AgGaOSe [No. 160]; PBEsol; density of states N(E) averaged over approximately EF ± 0.2 eV 0.241 states/eV per atom; average Fermi velocity 4.373 10⁵ m/s
ordered Si₀.₅Sn₀.₅ [No. 186]; PET-MAD-S 1.6 (machine-learned potential) (remark: without LO-TO splitting); top zone-centre optical mode 340 cm-1
SrZrO3 [R3m]; HSE06; theoretical E_gap 5.07 eV
TaNbRu6 [P4/mmm], +1.5% biaxial strain in the (100) plane; PBEsol; theoretical E_gap 0.00 eV
InB3N4 [C2/m]; r²SCAN+D3(BJ); ρ_calc 4.053 g/cc; average nearest-neighbor distance ⟨dNN⟩ 1.555 Å; cell parameter a 28.78 Å; lattice constant b 2.625 Å; length of lattice vector c 4.410 Å; conventional unit-cell parameter β 90.17 deg
YScAlN3 [I4mm]; PBE; theoretical E_gap 0.45 eV
Ba₂TiSnO₆ [No. 123]; PBE; formation energy -2.66 eV per atom
AgAlO₂ [No. 160], pressurized to 3 GPa; RPBE+D3+SOC; me* 0.33 m_e